monoclinic Ga6PNAs3Sb (Cm, monoclinic), +1% biaxial strain in the (010) plane, other dimensions held; PBEsol; DOS within ~0.4 eV of EF 0.091 states/eV per atom
rhombohedral LaYAl2O6 (R32, rhombohedral); PBE; softest optical mode frequency at q = 0 (negative if unstable) -83.78 cm⁻¹
rhombohedral ZrRuSiN (R3m, rhombohedral); r2SCAN; formation enthalpy -0.53 eV/atom
Cd2SSe (P-4m2), +4.5% biaxial strain in the (001) plane, other dimensions held; PET-OMat-S (machine-learned potential); E_strain 32.93 meV/atom; mean in-plane stress σ∥ (positive = tensile) 3.804 GPa
rhombohedral Hf2CN (R-3m, rhombohedral), +1% biaxial strain in the (0001) plane; LDA+SOC; DOS within ~0.2 eV of EF 0.231 states/eV per atom; mean Fermi speed 8.771 10⁵ m/s
tetragonal PbSiGe2 (P-4m2, tetragonal); r2SCAN; calculated VBM–CBM gap 0.00 eV
KBiZr2O6 (C2/m), +1.5% biaxial strain in the (010) plane, other dimensions held; MACE-MPA-0 (machine-learned potential); E_strain 5.643 meV/atom; mean in-plane stress σ∥ (positive = tensile) 3.088 GPa
orthorhombic ordered Ba0.5Sr0.5ZrO3 (Cmmm, orthorhombic); revPBE (remark: doubtful: it includes the strain energy of another functional's geometry); formation enthalpy -3.11 eV/atom
tetragonal ordered Sn0.5Ge0.5O (P4/nmm, tetragonal), -1.5% biaxial strain in the (001) plane; rVV10; lattice parameter a 3.720 angstrom; c 9.539 angstrom; theoretical density 5.619 g/cm^3; mean nearest-neighbour distance 2.172 angstrom; shortest Sn–neighbor distance in the first coordination shell 2.226 angstrom; longest Sn–neighbour distance in the first coordination sphere 2.226 angstrom
K2WCl6 (Fm-3m), +1% biaxial strain in the (001) plane; rev-vdW-DF2; DOS within ~0.2 eV of EF 1.133 states/eV per atom
RbNa5S6 (Amm2); WC; mean atomic volume 24.5 Å^3/atom
trigonal ordered Ga0.625Al0.375Se (P3m1, trigonal), +2.25% shear strain between [1-100] and [0001]; PBE+D3(BJ); E_strain 0.365 meV/atom; shear stress 0.212 GPa
orthorhombic WMo2 (Fmmm, orthorhombic), +2% uniaxial strain along [001]; EAM (force field); E_strain 6.706 meV/atom; uniaxial stress σ (positive in tension) 6.837 GPa
InGaS2, sheet, on the lattice of InGaSe2; HSE06@PBE; calculated lowest direct band-gap energy E_dir 1.962 eV
orthorhombic ordered Sn0.25Si0.75O2 (Pmmm, orthorhombic); PBE; mean atomic volume 9.2 Å^3/atom
tetragonal Pb3MgO4 (P4/mmm, tetragonal); HSE03 (remark: doubtful: the step to a band edge, which was taken from another method's bands, may not hold here); calculated VBM–CBM gap 0.00 eV
Pb6SnSe7 (I4/mmm); PBE; mean atomic volume 29.8 Å^3/atom
Ga6AlP2As5 (R3m), -2% uniaxial strain along [0001]; r2SCAN; average transverse strain 0.379 %
rhombohedral ordered HgS0.5Se0.5 (R-3m, rhombohedral); PBEsol; mean atomic volume 21.6 Å^3/atom
3C-SiC (F-43m); LDA; ε∞ (isotropic average) 6.970; orientationally averaged refractive index in the long-wavelength limit 2.640; birefringence (ne − no) 0.000 [expt.: electronic permittivity = 6.52 (3C), refractive index = 2.647 (β, at 589 nm); SiC (hexagonal (synthetic moissanite), P63mc): size of the birefringence = 0.043 (single crystal, at 589 nm)]
orthorhombic InCuO (Pma2, orthorhombic); r2SCAN+rVV10; DOS within ~0.4 eV of EF 0.165 states/eV per atom
rhombohedral ordered Na0.5Li0.5TaO3 (R3, rhombohedral); HSE06@PBE; calculated lowest direct band-gap energy E_dir 5.198 eV
monoclinic NaOH (P21/m, monoclinic); HSE06; calculated VBM–CBM gap 4.79 eV
PbSe, sheet; r2SCAN; electron affinity 2.92 eV